Simulation summary

Calculations on the reaction [C6H4N3]* + MoO2Cl2 → Cl* + [C6H4N3]MoO2Cl at a full inhibitor layer of benzotriazole (bound by benzotriazole + OH* → C6H4N3* + H2O; 2.1 per nm²) on amorphous SiO2 with 4.1 OH per nm² (1.45 nm² cell) with ωB97M-V//r2SCAN+rVV10 (remark: not checked against measurements; an unconfirmed saddle; one patch of a glass that a learned potential made; the slab has a lower form) yield a transition-state energy referenced to the reactants at infinite separation of 0.20 eV and an activation energy Ea referenced to the adsorbed state of 1.24 eV.
With rev-vdW-DF2//r2SCAN+rVV10, we obtain for the reaction Ru(chd)(CO)3 → Ru(chd)(CO)2* + CO* (Ru(chd)(CO)3 = tricarbonyl(1,3-cyclohexadiene)ruthenium) at a full inhibitor layer of trimethoxy(propyl)silane (bound by Si(nPr)(OMe)3 → SiC6H15O3* + ½ H2; 1.9 per nm²), less one molecule per cell, on pristine Ru(0001) (simulation cell cross-section 1.57 nm²) (remark: not checked against measurements; an unconfirmed saddle) a transition-state energy referenced to the reactants at infinite separation of -3.47 eV and a change in transition-state energy due to the inhibitor (inhibited − uninhibited, most favorable site on each) of -0.04 eV.
Calculations on the reaction Ru(EtCp)2 → C14H17Ru* + H* (by C-H scission; Ru(EtCp)2 = bis(ethylcyclopentadienyl)ruthenium) at a full inhibitor layer of butanethiol (bound by BuSH → C4H9* + S* + ½ H2; 2.7 per nm²), less one molecule per cell, on pristine W(110) (simulation cell cross-section 1.48 nm²) with r2SCAN+rVV10 (remark: not checked against measurements) yield a transition-state energy referenced to the reactants at infinite separation of -0.54 eV, an activation energy Ea referenced to the adsorbed state of 1.02 eV and a change in transition-state energy due to the inhibitor (inhibited − uninhibited, most favorable site on each) of 3.48 eV.
Calculations on the reaction O-H* + MoCl5 → O-MoCl4* + HCl at a full inhibitor layer of acetylacetone (enol) (bound by Hacac + OH* → C5H7O2* + H2O; 3.6 per nm²) on a-Al₂O₃ with an OH site density of 7.2 sites/nm² (simulation cell cross-section 1.11 nm²) with optB88-vdW//r2SCAN+rVV10 (remark: not checked against measurements; a surface atom is drawn up, over an unknown barrier; an unconfirmed saddle; one patch of a glass that a learned potential made; the slab has a lower form) yield a transition-state energy referenced to the reactants at infinite separation of 0.83 eV and a change in transition-state energy due to the inhibitor (inhibited − uninhibited, most favorable site on each) of 2.06 eV.
Calculations on the reaction [C2H3O2]* + RuCp2 → C5H5* + [C2H3O2]Ru(C5H5) (RuCp2 = bis(cyclopentadienyl)ruthenium) at a full inhibitor layer of acetic acid (bound by AcOH + NH2* → C2H3O2* + NH3; 4.3 per nm²), less one molecule per cell, on a-Si₃N₄ slab terminated by NH₂ (4.3 nm⁻²) and NH (4.3 nm⁻²) (simulation cell cross-section 1.16 nm²) with HSE06-D3(BJ)//r2SCAN+rVV10 (remark: not checked against measurements; from a constrained structure, not a true saddle; its edge-sharing tetrahedra may be unusually reactive; one patch of a glass that a learned potential made; the slab has a lower form) yield a transition-state energy referenced to the reactants at infinite separation of 4.21 eV and an activation energy Ea referenced to the adsorbed state of 5.06 eV.
With ωB97M-V//r2SCAN+rVV10, we obtain for the reaction O-H* + SiMe3(NMe2) → O-SiMe3* + HNMe2 (SiMe3(NMe2) = (dimethylamino)trimethylsilane) on OH-terminated monoclinic HfO₂(1̄11) (2.3 terminal and 2.3 bridging OH nm⁻²) (simulation cell cross-section 1.31 nm²) (remark: r2SCAN+rVV10 missed its lab check on barriers; the reference surface relaxed to a lower form) a transition-state energy referenced to the reactants at infinite separation of -0.49 eV.